Calculated properties

AlMe3 adsorbed on Si(100)-(2×1), with one Cl on each dimer atom (coverage 0.85 per nm², intact) was studied in r²SCAN+rVV10 (remark: at best metastable, as a reacted form is lower in r2SCAN+rVV10), where its shortest adsorbate-surface Al(ads)···Cl(surf) contact (non-bonded) equals 2.96 Å.